Calculations on Ba2CdTe3 [Pnma] with a photovoltaic cell's simulation (drift-diffusion, with HSE06's gap and AMSET on r2SCAN's bands) yield a cell efficiency under the lamp of 13.99 %, a fill factor under the lamp of 76 %, a short-circuit current per watt under the lamp of 189 mA/W and an open-circuit voltage under the lamp of 0.98 V.